* the gas-phase protolysis Sn(CH3)3Cl + HCl → Sn(CH3)2Cl2 + CH4: transition-state theory with Eckart tunneling on PBE0-D3(BJ)//ωB97X-D3(BJ) (remark: the same calculation in ωB97M-V missed its lab check on rates) log10 rate constant (cm3 molecule-1 s-1, 100 °C, high-P limit) -22.9, log10 rate constant (cm3 molecule-1 s-1, 200 °C, high-P limit) -20.9, log10 rate constant (cm3 molecule-1 s-1, 300 °C, high-P limit) -19.6, log10 rate constant (cm3 molecule-1 s-1, 400 °C, high-P limit) -18.6